Calculated properties

Crystal; Space group; Case; Method; Result
NbVMo3; No. 63; -; optB88-vdW; density of states within about 0.2 eV of the Fermi level 0.560 states/eV per atom
ZrTiAg; -; (101) thin film, about 10 Å thick, with Zn for the outermost Ag; BEEF-vdW; magnetic moment 0.1 μB per atom